DFT (r2SCAN) gives Ti₃Sn₂C₂ (R-3m, no. 166) a density of 6.48 g/cm³, a cohesive energy of 5.78 eV/atom and a states at Fermi level of 0.327 per eV per atom.